Relaxed structures from a DFT study of a regular Si-O bond near the interface of monoclinic HfO2(001) on amorphous SiO2

They can include metastable forms and reference structures, such as a clean host or a free molecule. Learned potentials proposed many of the starting structures, and made any amorphous part.

A reaction's end (ClHHf50O178Si39), relaxed in r2SCAN:
269
Lattice="11.4649 0 0 0.1224 11.5557 0 0 0 26.6217" pbc="T T T"
O 0.531 4.08 0.049
O 10.488 1.836 0.099
O 2.877 8.644 0.086
O 7.934 8.839 0.113
O 3.445 11.319 0.087
O 1.17 6.732 0.201
O 6.141 4.163 0.299
O 2.773 2.293 0.51
O 9.645 5.295 0.536
O 0.584 9.31 0.508
O 7.447 0.253 0.621
Hf 5.673 11.404 0.685
O 5.456 7.012 0.755
Hf 3.544 6.782 0.946
Hf 9.991 9.018 0.974
Hf 0.774 2.235 1.219
Hf 7.751 4.495 1.235
Hf 9.118 0.789 1.399
Hf 4.719 3.193 1.385
Hf 2.402 10.098 1.547
Hf 0.131 5.585 1.582
O 3.603 4.901 1.748
Hf 6.82 7.99 1.678
O 1.185 0.314 1.772
O 8.303 2.691 1.803
O 5.851 9.729 1.888
O 10.629 7.357 2
O 5.469 1.449 2.364
O 10.127 10.692 2.397
O 0.911 3.774 2.542
O 7.746 6.167 2.461
O 3.288 8.356 2.564
O 10.81 1.75 2.739
O 8.612 8.672 2.722
O 6.292 4.025 2.821
O 1.674 6.276 2.822
O 3.855 10.97 2.774
O 3.542 2.857 3.231
O 10.33 5.121 3.236
O 8.14 0.563 3.284
O 1.245 9.739 3.272
O 5.888 7.583 3.498
Hf 0.211 0.006 3.652
Hf 7.14 2.298 3.685
Hf 2.617 4.622 3.697
Hf 9.493 6.974 3.709
Hf 4.834 9.354 3.746
Hf 3.972 1.057 4.027
Hf 1.772 7.936 4.128
Hf 8.665 10.305 4.095
Hf 10.858 3.357 4.154
Hf 6.317 5.69 4.173
O 1.934 0.793 4.405
O 8.852 3.044 4.503
O 4.319 5.395 4.474
O 6.652 10.038 4.453
O 11.226 7.563 4.562
O 5.865 1.318 5.035
O 10.547 10.554 5.045
O 1.309 3.639 5.101
O 8.221 5.931 5.116
O 3.648 8.251 5.159
O 11.148 1.472 5.338
O 4.37 10.729 5.346
O 6.598 3.784 5.387
O 2.061 6.081 5.418
O 8.946 8.39 5.371
O 3.594 2.047 5.906
O 1.362 8.973 5.923
O 8.279 11.299 5.93
O 10.497 4.381 5.965
O 5.956 6.589 6.057
Hf 1.59 1.74 6.285
Hf 8.478 4.058 6.348
Hf 10.848 8.623 6.34
Hf 6.277 10.963 6.296
Hf 3.926 6.358 6.379
Hf 9.903 0.42 6.709
Hf 5.317 2.749 6.716
Hf 3.107 9.655 6.743
Hf 0.773 5.065 6.788
Hf 7.7 7.348 6.787
O 2.135 11.448 7.038
O 8.966 2.239 7.13
O 4.364 4.533 7.14
O 6.707 9.121 7.093
O 11.313 6.856 7.23
O 10.881 10.279 7.644
O 6.211 1.05 7.659
O 1.654 3.353 7.716
O 8.576 5.654 7.77
O 4.004 7.957 7.768
O 4.779 10.523 7.932
O 0.098 1.296 7.952
O 7.015 3.629 7.999
O 2.446 5.919 8.045
O 9.35 8.197 8.027
O 8.831 0.089 8.523
O 4.277 2.431 8.543
O 2.01 9.304 8.512
O 11.157 4.711 8.63
O 6.669 7.037 8.689
Hf 7.911 1.876 8.906
Hf 5.666 8.809 8.942
Hf 1.089 11.118 8.877
Hf 3.321 4.208 8.976
Hf 10.229 6.519 9.067
Hf 4.702 0.598 9.288
Hf 0.16 2.896 9.377
Hf 7.1 5.207 9.437
Hf 9.385 9.834 9.354
Hf 2.498 7.559 9.454
O 2.704 0.256 9.671
O 7.392 9.55 9.71
O 9.636 2.451 9.871
O 5.092 4.89 9.865
O 0.53 7.11 9.912
O 11.268 10.128 10.204
O 6.59 0.84 10.255
O 2.021 3.18 10.315
O 8.962 5.387 10.405
O 4.433 7.728 10.397
O 0.46 0.997 10.549
O 7.329 3.294 10.544
O 5.132 10.228 10.51
O 2.826 5.594 10.642
O 9.687 7.929 10.716
O 4.317 1.617 11.078
O 2.118 8.835 11.115
O 8.972 10.958 11.134
O 11.251 3.877 11.275
Hf 2.315 1.201 11.54
O 6.71 6.109 11.529
Hf 9.208 3.629 11.598
Hf 4.708 5.909 11.639
Hf 7.06 10.468 11.592
Hf 0.119 8.26 11.699
Hf 6.131 2.191 11.805
Hf 10.754 11.538 11.836
Hf 3.864 9.455 11.91
Hf 1.556 4.589 12.027
O 7.511 8.758 12.35
Hf 8.407 7.038 12.367
O 3.038 11.134 12.355
O 5.002 3.841 12.503
O 1.455 6.854 12.559
O 10.998 9.834 12.707
O 9.648 1.66 12.794
O 7.217 0.667 12.879
O 2.527 2.887 12.862
O 3.999 7.695 13.012
O 0.717 0.644 13.142
O 7.614 3.069 13.061
O 9.343 4.954 13.09
O 10.486 7.087 13.143
O 5.474 10.499 13.079
O 3.271 5.374 13.28
O 4.76 1.569 13.617
Si 3.991 3.082 13.56
Si 2.702 6.869 13.591
Si 8.261 1.699 13.653
O 0.458 4.784 13.696
Si 10.564 5.624 13.935
Si 5.04 0.021 14.249
O 1.6 9.781 14.246
O 8.094 6.964 14.354
Si 0.856 11.264 14.455
O 10.804 11.041 15.035
O 3.897 3.502 15.071
H 0.674 3.865 15.126
O 2.264 7.364 15.07
O 3.964 10.942 15.09
O 8.226 1.651 15.274
O 6.146 0.243 15.392
O 10.361 5.495 15.529
Si 1.585 8.768 15.531
O 8.933 9.174 15.538
O 1.568 0.344 15.704
Si 8.228 7.708 15.763
O 11.492 8.645 15.926
Si 10.341 9.804 15.989
Si 6.91 1.377 16.238
Cl 0.712 3.2 16.256
Si 2.934 11.057 16.315
O 6.043 2.749 16.405
O 6.756 7.864 16.393
Si 4.637 3.572 16.494
O 2.436 9.543 16.687
O 4.795 5.152 16.773
O 9.042 6.986 17
Si 10.254 5.918 17.09
O 10.251 10.36 17.486
O 3.456 0.274 17.567
O 3.619 2.929 17.552
O 0.175 6.605 17.567
O 7.203 0.777 17.711
O 4.579 7.702 17.662
Si 6.089 8.311 17.779
Si 4.216 6.137 17.928
O 6.324 9.899 17.87
O 2.638 5.975 18.118
O 9.98 4.773 18.248
Si 3.124 1.646 18.379
O 1.549 1.648 18.707
Si 7.043 11.071 18.723
Si 1.226 6.381 18.767
Si 10.084 10.589 19.063
O 6.674 7.683 19.173
O 4.997 5.649 19.258
O 8.486 10.677 19.367
O 10.755 0.374 19.471
O 1.391 7.733 19.624
O 4.005 1.689 19.714
Si 10.718 4.405 19.678
O 0.657 5.212 19.726
Si 0.408 1.472 19.847
O 11.051 2.85 19.927
O 10.778 9.371 19.885
O 5.973 11.353 19.901
Si 6.164 6.425 20.052
O 7.408 5.45 20.332
Si 0.758 8.927 20.482
O 1.831 10.154 20.458
Si 4.845 0.758 20.716
O 9.818 4.84 20.959
O 1.196 1.028 21.221
O 5.863 1.694 21.538
O 5.485 6.818 21.484
Si 8.347 5.006 21.571
Si 2.204 11.257 21.602
O 3.816 11.54 21.594
O 5.231 4.183 21.979
O 0.564 8.487 22.036
O 7.761 3.589 22.165
Si 6.259 2.995 22.384
Si 5.041 5.69 22.558
O 8.306 6.181 22.714
O 1.707 10.619 23.034
O 3.546 5.821 23.096
Si 0.745 9.333 23.403
O 6.064 2.486 23.919
O 6 5.812 23.858
O 10.767 9.799 23.946
Si 7.388 6.59 24.005
O 10.122 0.692 24.324
O 7.105 8.154 24.265
O 11.24 2.977 24.41
O 1.698 4.692 24.355
O 8.271 10.403 24.496
O 3.529 1.428 24.586
Si 3.213 5.178 24.555
O 1.332 8.4 24.588
O 10.694 5.49 24.757
Si 9.801 10.756 24.797
Si 4.804 2.432 24.905
O 4.125 3.887 24.94
Si 0.326 4.355 25.06
Si 11.088 1.603 25.2
O 8.13 6.015 25.335
Si 7.265 9.407 25.297
O 1.121 1.057 25.665
O 3.449 6.229 25.701
O 5.933 10.194 25.719
Si 9.679 6.208 25.784
Si 2.754 1.088 25.973
O 10.133 7.72 26.003
Si 1.377 8.216 26.187
O 5.21 1.827 26.376
O 9.969 10.762 26.416

A reaction's end (ClHHf50O178Si39), relaxed in r2SCAN:
269
Lattice="11.4649 0 0 0.1224 11.5557 0 0 0 26.6217" pbc="T T T"
O 10.478 1.847 0.104
O 0.53 4.093 0.053
O 2.874 8.658 0.099
O 7.926 8.841 0.112
O 3.438 11.329 0.101
O 1.167 6.748 0.204
O 6.13 4.174 0.314
O 2.764 2.305 0.517
O 9.635 5.307 0.535
O 0.578 9.32 0.521
O 7.445 0.258 0.618
Hf 5.672 11.407 0.668
O 5.442 7.023 0.76
Hf 3.531 6.79 0.944
Hf 9.98 9.031 0.976
Hf 0.763 2.246 1.226
Hf 7.74 4.507 1.247
Hf 9.107 0.806 1.406
Hf 4.704 3.201 1.395
Hf 0.115 5.599 1.584
Hf 2.386 10.109 1.562
Hf 6.8 8.008 1.683
O 1.171 0.327 1.784
O 8.287 2.702 1.814
O 3.584 4.911 1.753
O 5.821 9.745 1.889
O 10.611 7.37 2.007
O 5.449 1.455 2.374
O 10.106 10.707 2.398
O 0.885 3.788 2.543
O 7.724 6.182 2.465
O 3.263 8.363 2.577
O 10.789 1.762 2.743
O 8.59 8.688 2.728
O 6.274 4.035 2.835
O 1.646 6.287 2.833
O 3.822 10.975 2.806
O 3.517 2.866 3.237
O 10.299 5.132 3.233
O 8.117 0.575 3.289
O 1.215 9.75 3.281
O 5.867 7.598 3.505
Hf 0.181 0.016 3.661
Hf 7.112 2.305 3.697
Hf 2.592 4.634 3.701
Hf 9.466 6.986 3.715
Hf 4.807 9.364 3.762
Hf 3.944 1.068 4.039
Hf 1.743 7.949 4.139
Hf 8.633 10.318 4.104
Hf 10.826 3.37 4.155
Hf 6.29 5.703 4.181
O 1.903 0.802 4.417
O 8.82 3.053 4.516
O 4.291 5.412 4.479
O 6.618 10.057 4.463
O 11.196 7.572 4.577
O 5.834 1.332 5.054
O 1.274 3.656 5.095
O 8.189 5.948 5.122
O 10.511 10.57 5.055
O 3.616 8.266 5.171
O 11.11 1.488 5.346
O 6.566 3.797 5.409
O 2.033 6.099 5.424
O 8.913 8.407 5.378
O 4.34 10.739 5.374
O 3.559 2.058 5.913
O 1.33 8.997 5.933
O 8.237 11.316 5.936
O 10.46 4.403 5.961
O 5.922 6.599 6.067
Hf 1.554 1.752 6.288
Hf 10.813 8.646 6.349
Hf 6.24 10.978 6.318
Hf 8.444 4.062 6.365
Hf 3.894 6.374 6.387
Hf 9.849 0.446 6.726
Hf 5.278 2.759 6.731
Hf 0.735 5.086 6.781
Hf 7.663 7.366 6.796
Hf 3.073 9.67 6.762
O 4.31 4.537 7.133
O 6.66 9.137 7.1
O 2.106 11.467 7.065
O 8.915 2.254 7.157
O 11.292 6.889 7.253
O 6.16 1.057 7.694
O 1.599 3.373 7.693
O 10.831 10.299 7.663
O 8.535 5.667 7.778
O 3.966 7.972 7.778
O 0.049 1.297 7.95
O 6.969 3.634 8.031
O 9.31 8.213 8.032
O 4.734 10.542 7.977
O 2.408 5.938 8.057
O 8.767 0.108 8.535
O 1.964 9.314 8.533
O 4.225 2.445 8.556
O 11.098 4.728 8.605
O 6.639 7.066 8.697
Hf 1.052 11.134 8.894
Hf 7.814 1.881 8.96
Hf 3.277 4.223 8.973
Hf 5.632 8.836 8.964
Hf 10.195 6.538 9.073
Hf 4.656 0.625 9.341
Hf 0.055 2.903 9.332
Hf 7.07 5.226 9.439
Hf 9.346 9.855 9.361
Hf 2.47 7.573 9.469
O 2.647 0.281 9.716
O 7.352 9.585 9.718
O 5.052 4.949 9.814
O 9.532 2.472 9.869
O 0.514 7.064 9.967
O 11.238 10.137 10.227
O 6.499 0.904 10.347
O 1.919 3.194 10.26
O 8.921 5.41 10.417
O 4.382 7.796 10.399
O 0.387 1.028 10.551
O 7.218 3.331 10.635
O 5.108 10.269 10.572
O 2.808 5.614 10.658
O 9.68 7.948 10.696
O 4.218 1.692 11.101
O 2.078 8.877 11.15
O 8.946 10.988 11.131
O 11.136 3.874 11.194
Hf 2.23 1.311 11.539
O 6.678 6.151 11.498
Hf 9.099 3.614 11.621
Hf 4.71 5.881 11.621
Hf 7.037 10.482 11.624
Hf 0.089 8.277 11.718
Hf 10.721 11.537 11.849
Hf 1.384 4.636 11.9
Hf 3.838 9.457 11.937
Hf 5.947 2.271 11.976
Hf 8.406 7.037 12.333
O 7.6 8.782 12.324
O 3.118 11.234 12.376
O 4.824 3.947 12.466
O 1.452 6.869 12.588
O 10.969 9.844 12.748
O 9.605 1.665 12.764
O 2.468 3.046 12.776
O 7.18 0.609 12.944
H 3.966 0.584 13.039
O 3.973 7.66 13
O 0.743 0.641 13.123
O 9.239 4.963 13.094
O 10.456 7.078 13.117
O 7.549 3.026 13.153
O 5.534 10.194 13.204
O 3.272 5.4 13.426
O 0.334 4.787 13.515
O 4.671 1.056 13.602
Si 2.669 6.914 13.629
Si 8.238 1.643 13.663
Si 3.548 3.783 13.834
Si 10.499 5.606 13.915
O 1.657 9.755 14.236
O 8.123 6.981 14.335
Si 5.303 11.248 14.423
Si 0.972 11.273 14.446
O 4.75 3.339 14.825
O 2.273 7.365 15.117
O 10.952 11.074 15.113
O 8.355 1.521 15.276
O 4.16 10.545 15.317
Cl 2.102 3.823 15.445
O 6.22 0.207 15.521
O 10.423 5.433 15.523
Si 1.536 8.746 15.532
O 8.927 9.242 15.474
O 1.827 0.351 15.59
Si 8.271 7.749 15.725
O 11.429 8.581 15.805
Si 10.358 9.807 15.953
Si 7.099 1.298 16.323
Si 4.945 3.46 16.429
O 6.808 7.864 16.379
Si 3.004 10.93 16.37
O 6.389 2.724 16.626
O 4.87 5.048 16.75
O 2.264 9.522 16.758
O 9.137 7.042 16.939
Si 10.318 5.942 17.057
O 3.882 2.675 17.348
O 0.253 6.608 17.547
O 10.261 10.263 17.48
O 4.644 7.612 17.645
O 3.458 0.104 17.673
O 7.431 0.64 17.757
Si 6.147 8.246 17.786
Si 4.279 6.037 17.897
O 6.409 9.824 17.951
O 2.699 5.897 18.104
O 10.044 4.785 18.209
Si 3.24 1.581 18.321
O 1.657 1.748 18.614
Si 1.3 6.351 18.752
Si 7.168 10.986 18.788
Si 10.183 10.543 19.055
O 5.048 5.547 19.234
O 6.739 7.575 19.152
O 10.889 0.343 19.348
O 8.602 10.592 19.458
Si 10.758 4.388 19.648
O 1.499 7.686 19.629
Si 0.508 1.476 19.739
O 4.091 1.675 19.678
O 0.696 5.196 19.709
O 11.096 2.825 19.847
O 10.908 9.346 19.871
O 6.074 11.339 19.923
Si 6.2 6.335 20.036
O 7.438 5.363 20.338
O 1.954 10.112 20.448
Si 0.876 8.893 20.478
Si 4.923 0.753 20.701
O 9.854 4.791 20.94
O 1.288 1.017 21.113
O 5.503 6.768 21.447
O 5.93 1.689 21.534
Si 8.391 4.968 21.579
Si 2.278 11.255 21.564
O 3.889 11.547 21.584
O 5.259 4.154 21.992
O 0.65 8.481 22.037
O 7.804 3.572 22.218
Si 6.298 2.979 22.405
Si 5.06 5.667 22.549
O 8.339 6.173 22.694
O 1.737 10.654 22.999
O 3.566 5.809 23.089
Si 0.784 9.361 23.387
O 6.023 5.814 23.841
O 6.071 2.461 23.933
O 10.795 9.825 23.91
Si 7.412 6.592 23.98
O 7.121 8.155 24.247
O 10.121 0.704 24.325
O 11.238 2.989 24.417
O 1.71 4.689 24.356
O 8.289 10.394 24.485
O 3.524 1.434 24.597
Si 3.224 5.18 24.552
O 1.351 8.445 24.596
O 10.71 5.507 24.761
Si 9.818 10.757 24.783
Si 4.804 2.432 24.912
O 4.14 3.893 24.94
Si 0.334 4.365 25.064
Si 11.081 1.614 25.205
O 8.142 6.019 25.316
Si 7.275 9.405 25.285
O 1.114 1.066 25.673
O 3.449 6.236 25.697
O 5.944 10.199 25.705
Si 9.683 6.219 25.781
Si 2.747 1.097 25.984
O 10.132 7.733 26.003
Si 1.375 8.235 26.193
O 5.205 1.834 26.386
O 9.977 10.76 26.404

A reaction's end (ClHHf50O178Si39), relaxed in r2SCAN:
269
Lattice="11.4649 0 0 0.1224 11.5557 0 0 0 26.6217" pbc="T T T"
O 0.531 4.071 0.04
O 10.481 1.831 0.091
O 2.879 8.631 0.087
O 7.933 8.839 0.112
O 3.439 11.306 0.08
O 1.168 6.72 0.196
O 6.132 4.149 0.288
O 2.768 2.282 0.502
O 9.647 5.28 0.538
O 0.583 9.299 0.504
O 7.443 0.246 0.612
O 5.458 6.999 0.746
Hf 5.668 11.398 0.682
Hf 3.548 6.769 0.944
Hf 9.99 9.009 0.97
Hf 0.769 2.223 1.212
Hf 7.742 4.485 1.224
Hf 9.114 0.781 1.392
Hf 4.712 3.18 1.375
Hf 2.4 10.088 1.544
Hf 0.131 5.572 1.578
O 3.601 4.888 1.743
Hf 6.819 7.98 1.673
O 1.182 0.303 1.765
O 8.298 2.683 1.793
O 5.844 9.717 1.878
O 10.628 7.346 1.993
O 5.465 1.437 2.35
O 10.123 10.682 2.389
O 0.908 3.761 2.534
O 7.743 6.155 2.452
O 3.285 8.343 2.561
O 10.805 1.738 2.73
O 8.61 8.66 2.715
O 6.287 4.014 2.811
O 1.673 6.263 2.818
O 3.853 10.959 2.766
O 3.539 2.844 3.225
O 10.33 5.11 3.232
O 8.136 0.553 3.275
O 1.243 9.727 3.267
O 5.883 7.57 3.489
Hf 0.33 11.551 3.646
Hf 7.138 2.289 3.678
Hf 2.614 4.608 3.693
Hf 9.49 6.961 3.702
Hf 4.829 9.341 3.74
Hf 3.969 1.044 4.021
Hf 10.853 3.344 4.148
Hf 1.769 7.922 4.124
Hf 8.663 10.294 4.087
Hf 6.314 5.677 4.165
O 1.932 0.782 4.396
O 6.649 10.025 4.44
O 8.848 3.033 4.495
O 4.316 5.377 4.471
O 11.223 7.548 4.554
O 5.861 1.307 5.022
O 10.544 10.541 5.037
O 1.307 3.625 5.093
O 8.217 5.918 5.106
O 3.645 8.236 5.155
O 11.144 1.459 5.328
O 4.365 10.715 5.337
O 6.595 3.773 5.382
O 2.061 6.067 5.415
O 8.944 8.378 5.362
O 3.592 2.031 5.905
O 1.356 8.957 5.915
O 8.274 11.287 5.919
O 10.495 4.365 5.958
O 5.951 6.577 6.045
Hf 1.587 1.724 6.279
Hf 8.474 4.046 6.345
Hf 10.844 8.605 6.333
Hf 6.273 10.947 6.284
Hf 3.925 6.34 6.376
Hf 9.898 0.407 6.699
Hf 5.315 2.739 6.714
Hf 3.099 9.636 6.738
Hf 0.774 5.045 6.781
Hf 7.695 7.335 6.776
O 2.124 11.426 7.023
O 8.963 2.224 7.121
O 4.367 4.523 7.145
O 6.702 9.108 7.081
O 11.31 6.84 7.22
O 6.201 1.032 7.643
O 10.871 10.262 7.636
O 1.652 3.335 7.706
O 8.575 5.644 7.759
O 3.999 7.935 7.769
O 0.093 1.277 7.938
O 4.769 10.499 7.916
O 7.014 3.611 7.999
O 2.44 5.899 8.05
O 9.346 8.183 8.023
O 8.825 0.076 8.513
O 4.281 2.423 8.547
O 2.003 9.28 8.506
O 11.155 4.696 8.614
O 6.663 7.024 8.666
Hf 7.908 1.866 8.9
Hf 5.657 8.789 8.934
Hf 1.074 11.093 8.863
Hf 3.33 4.203 8.992
Hf 10.231 6.501 9.054
Hf 4.684 0.573 9.259
Hf 9.371 9.821 9.342
Hf 0.161 2.879 9.358
Hf 7.099 5.21 9.443
Hf 2.505 7.532 9.461
O 2.684 0.243 9.642
O 7.38 9.545 9.693
O 9.632 2.436 9.86
O 5.104 4.871 9.88
O 0.521 7.098 9.909
O 6.572 0.826 10.229
O 11.248 10.116 10.203
O 2.015 3.167 10.3
O 8.989 5.357 10.382
O 4.437 7.72 10.406
O 0.437 0.975 10.534
O 5.116 10.219 10.492
O 7.338 3.269 10.559
O 2.854 5.589 10.656
O 9.662 7.926 10.721
O 4.297 1.552 11.065
O 2.112 8.826 11.103
O 8.947 10.955 11.126
O 11.238 3.864 11.248
O 6.753 6.119 11.448
Hf 2.289 1.172 11.518
Hf 9.228 3.638 11.579
Hf 7.033 10.465 11.566
Hf 4.746 5.883 11.69
Hf 0.122 8.249 11.689
Hf 6.085 2.167 11.766
Hf 10.725 11.525 11.828
Hf 3.86 9.429 11.899
Hf 1.546 4.581 12.034
O 7.444 8.745 12.318
O 3 11.102 12.339
O 4.903 3.772 12.42
Hf 8.438 7.08 12.372
O 1.465 6.853 12.541
O 10.961 9.823 12.703
O 9.585 1.694 12.79
O 2.478 2.842 12.841
O 7.186 0.686 12.858
O 3.99 7.679 13.024
O 0.68 0.658 13.123
O 7.516 3.101 13.107
O 9.284 4.945 13.128
O 10.529 7.016 13.065
O 5.452 10.492 13.059
O 3.238 5.349 13.299
Si 3.931 3.047 13.541
O 4.733 1.552 13.609
O 0.434 4.745 13.648
Si 2.686 6.854 13.594
Si 8.203 1.718 13.657
H 6.929 4.385 13.827
Si 10.567 5.583 13.933
Si 5.011 0.004 14.232
O 1.555 9.816 14.256
Cl 6.235 5.411 14.358
O 8.394 7.256 14.382
Si 0.841 11.309 14.453
O 3.789 3.441 15.059
O 2.208 7.385 15.055
O 3.937 10.923 15.074
O 10.793 11.114 15.053
O 8.158 1.681 15.279
O 6.129 0.203 15.369
O 10.408 5.444 15.546
Si 1.534 8.787 15.525
O 1.575 0.412 15.682
O 8.891 9.383 15.847
Si 8.332 7.84 15.854
O 11.441 8.705 15.948
Si 10.374 9.94 16.101
Si 6.843 1.353 16.233
Si 2.908 11.064 16.297
O 5.913 2.677 16.427
O 6.822 7.826 16.423
Si 4.513 3.515 16.489
O 2.389 9.561 16.678
O 4.691 5.077 16.817
O 9.148 7.041 17.035
Si 10.321 5.935 17.086
O 3.438 2.892 17.513
O 0.26 6.604 17.539
O 3.442 0.245 17.561
O 4.602 7.659 17.634
O 10.479 10.562 17.576
O 7.177 0.762 17.697
Si 6.099 8.292 17.776
O 6.289 9.887 17.852
Si 4.223 6.109 17.964
O 10.063 4.784 18.249
O 2.659 5.975 18.227
Si 3.059 1.597 18.381
O 1.491 1.54 18.733
Si 7.026 11.051 18.701
Si 1.246 6.449 18.804
Si 10.101 10.661 19.134
O 6.673 7.708 19.193
O 5.049 5.638 19.267
O 8.483 10.65 19.307
O 1.409 7.839 19.588
O 10.663 0.452 19.699
O 3.992 1.677 19.68
Si 10.751 4.463 19.719
O 0.642 5.341 19.808
Si 0.404 1.497 19.94
O 10.771 9.418 19.935
O 5.973 11.342 19.893
O 11.145 2.928 19.97
Si 6.184 6.444 20.073
O 7.434 5.483 20.355
Si 0.769 8.991 20.496
O 1.821 10.235 20.479
Si 4.852 0.769 20.694
O 9.82 4.855 20.984
O 1.233 1.093 21.3
O 5.88 1.724 21.481
O 5.487 6.831 21.497
O 3.717 0.014 21.611
Si 8.352 5.019 21.599
Si 2.226 11.302 21.647
O 5.229 4.195 21.968
O 0.608 8.507 22.039
O 7.758 3.6 22.176
Si 6.254 3.004 22.368
Si 5.037 5.695 22.562
O 8.312 6.184 22.749
O 3.541 5.826 23.092
O 1.736 10.633 23.066
Si 0.769 9.342 23.415
O 6.04 2.464 23.89
O 5.994 5.8 23.865
O 10.785 9.802 23.944
Si 7.377 6.584 24.03
O 10.114 0.688 24.319
O 1.684 4.704 24.343
O 7.088 8.146 24.277
O 11.245 2.966 24.4
Si 3.203 5.173 24.547
O 8.278 10.385 24.486
O 3.513 1.413 24.575
O 1.343 8.392 24.59
O 10.672 5.471 24.753
Si 9.804 10.748 24.792
Si 4.787 2.418 24.888
O 4.109 3.874 24.916
Si 0.319 4.348 25.053
Si 11.083 1.596 25.194
Si 7.263 9.405 25.297
O 8.112 6.006 25.364
O 1.113 1.043 25.662
O 3.449 6.214 25.7
O 5.933 10.197 25.71
Si 9.672 6.196 25.789
Si 2.747 1.074 25.967
O 10.126 7.708 25.998
Si 1.38 8.204 26.188
O 5.2 1.817 26.358
O 9.97 10.754 26.411
